First-principles data

Q: What does DFT (r2SCAN) give for an O vacancy with added 2 H near the interface of amorphous HfO2 on amorphous SiO2 (2.7 Å into the amorphous HfO2 from interface 1) (remark: one site in one model; the passivant doesn't stay bonded at the defect; the same calculation in HSE06 missed its lab check)?
A: The transition level above valence band of amorphous HfO2 (+4/+2) is 1.79 eV.

Task: estimate the DFT (r2SCAN) result for an O vacancy with added N near the interface of amorphous HfO2 on amorphous Al2O3 (0.1 Å into the amorphous Al2O3 from interface 1) (remark: one site in one model; the glass itself may hold the carrier; the defect moves or rebonds away from this site; includes a wider rearrangement of the stack; an unsure charge correction; its depth differs with its charge; the same calculation in HSE06 missed its lab check).
Answer: transition level above valence band of amorphous HfO2 (+4/+2) 0.59 eV